First-principles data

the H3O⁺-promoted hydrolysis of the Si–N bond of the Si3N4 model cluster Si(NH2)(OH)2-NHSiH3 in water (3 additional explicit water molecules, 1 M etchant, associative mechanism) was studied in ωB97M-V/SMD//B3LYP-D4 (remark: this method missed its lab check), where its ΔE_el(separated reactants → reactant complex) equals -87.6 kJ/mol, its ΔE‡_el (separated reactants → TS1, Si-O bond formation) equals -69.3 kJ/mol, its ΔE_elec of the first intermediate (adduct) vs. separated reactants equals -93.1 kJ/mol, its second-step (H transfer) transition-state electronic energy relative to the reactants at infinite separation equals -79.7 kJ/mol, its ΔE_el(separated reactants → adduct IM2) equals -81.8 kJ/mol and its electronic energy change from the separated reactants to transition state 3 (hydrogen transfer) equals -77.0 kJ/mol.
a neighbouring pair of S vacancies in one S sublayer of free-standing monolayer 1T-ZrS2 was studied in r2SCAN+rVV10 (remark: a shallow level, mostly set by the cell's size; depends on the cell's size; such values missed their lab check), where its charge-state transition level (+/0) referenced to the VBM equals 1.33 eV, its charge-state transition level (+/0) under the CBM equals 0.21 eV and its defect level ε(+1/0) with respect to the vacuum level equals -5.47 eV.
wurtzite AlN with 16.7% Mg and 16.7% Zr on the cation sublattice ((0001) growth plane, 0% biaxial strain, one quasi-random Al32Mg8Zr8N48 simulation cell, free of domain walls) was studied in PBEsol (remark: the same calculation in r2SCAN+rVV10 missed its lab check), where its d33,f along the film normal equals 11.97 pm/V.
Within CCSD(T)//ωB97X-D3(BJ), gaseous LaH2(NH2) (name: amidodihydridolanthanum) (remark: not checked against measurements) is found to have a vertical ionization potential of 8.53 eV, an adiabatic IE with rearrangement upon ionization of 6.43 eV, a vertical first electron affinity of 0.51 eV, an EA_adiab of 0.64 eV and a vertical detachment energy (VDE) of the anion of 0.71 eV.
Within TASK on r2SCAN geometries, Nb-substituted β-Ga2O3 (C2/m, Nb on Ga sites, Nb/(Nb+Ga) = 4.17 at.%, 1.6×10²¹ cm⁻³) (periodically repeated neutral dopants, site with 6 O neighbors and point symmetry m, r2SCAN lattice constants of the pristine host, no SOC) (remark: not checked against measurements; dopant states pin the Fermi level, so the carrier count is an estimate) is found to have a mean energy of the lowest majority-spin Nb d level in the conduction band (above the valence band edge) of 4.51 eV, a bottom of the lowest majority-spin Nb d level in the conduction band (above the valence band edge) of 4.46 eV, a top of the lowest majority-spin Nb d level in the conduction band (above the valence band edge) of 4.55 eV, an electron filling of the lowest-lying majority-spin niobium d level within the conduction band of 84 % and a share on Nb of the lowest majority-spin Nb d level in the conduction band of 79 %.
Within scalar-relativistic r2SCAN, the isolated neutral Ar–Ca diatomic system (lowest state found, φ defined by V(r) = (Z_1Z_2e²/4πε_0r)φ(r)) (remark: not checked against measurements) is found to have a screening function at an interatomic distance of 1.8 Å of 0.00213, a screening function at an interatomic distance of 2 Å of 0.00116, a screening function at an interatomic distance of 2.2 Å of 0.000643, a screening function at an interatomic distance of 2.4 Å of 0.000380, a screening function at an interatomic distance of 2.6 Å of 0.000248 and a screening function at an interatomic distance of 2.8 Å of 0.000179.
wurtzite ZnO with Y on 8.33% of the cation sites and compensating vacancies on 4.17% of the cation sites (stress-free, one quasi-random Zn42Y4O48 cell) was studied in r2SCAN (remark: not checked against measurements), where its unit-cell dimension a equals 3.247 Å and its cell length c equals 5.249 Å.
Within LAK on r2SCAN geometries, an In atom (neighbours O at 2.02, 2.07, 2.10 and 2.56 Å; nearest metal Zn at 2.97 Å; 1.99 Å from the defect) with the most spin in its sphere at an O vacancy (charge +1; the missing O was bonded to 3 In and 1 Zn; nearest metals Zn at 1.9 Å, In at 2.0 Å, In at 2.4 Å, In at 2.7 Å and Zn at 3.5 Å) in amorphous In-Ga-Zn-O (In:Ga:Zn = 2:1:1) (remark: not checked against measurements; a learned potential made the glass; the isotropic part lacks core polarization; this form is never the stable one in HSE06) is found to have an isotropic hyperfine parameter a for In-115 of 2077 MHz, a ¹¹⁵In A-tensor principal value (smallest by absolute value) of 1992 MHz, a principal hyperfine parameter A_ii of ¹¹⁵In (second largest in magnitude) of 1993 MHz and a ¹¹⁵In hyperfine coupling tensor principal component (largest in magnitude) of 2247 MHz.
Within optB88-vdW//rev-vdW-DF2, the reaction AlH3Cl* → AlH3* + Cl* on Al/Rh-terminated RhAl(110) (remark: this method puts whole depositions too far uphill) is found to have an energy change of the surface reaction, each species adsorbed on its own of 0.29 eV.
H + RhCl(CO)2 → HCl + Rh(CO)2 (abstraction, gas phase) was studied in ωB97M-V//ωB97X-D3(BJ), where its Eckart-barrier tunneling enhancement factor at the highest saddle point at 100 °C equals 1, its Eckart-barrier tunneling enhancement factor at the highest saddle point at 200 °C equals 1, its Eckart-barrier tunneling enhancement factor at the highest saddle point at 300 °C equals 1 and its Eckart-barrier tunneling enhancement factor at the highest saddle point at 400 °C equals 1.
an In dangling bond (backed by two As and one O) with added OH near the interface of HfO2 on In-terminated InAs(001) (0.2 Å into InAs from interface 1 (cation-terminated top (001) face of InAs, in contact with HfO2)) was studied in HISS (remark: one site in one model; the site was built around H, so may be tight; a lower structure may be missing; the passivant also bonds to other atoms; a nearby site is lower; a lower state of another sort isn't counted; not checked against measurements), where its passivation reaction energy (negative if exothermic) exchanging atoms with O2 molecules and H2 molecules (Fermi level at mid-gap of InAs) equals -2.81 eV and its passivation reaction energy (negative if exothermic) from H2O, releasing 1/2 H2 (Fermi level at mid-gap of InAs) equals -0.06 eV.
The Al-H pair (Al_{Zr}–H_{i}) in ordered Hf0.5Zr0.5O2 in Pc (polar orthorhombic phase, Hf and Zr in alternate (001) planes, charge -2, C1 symmetry, local vibrational mode: the 2nd highest of 3) was studied in RPBE at r2SCAN's lattice, where its ω_harm (96-site cell, 1 k-point) equals 1150 cm-1.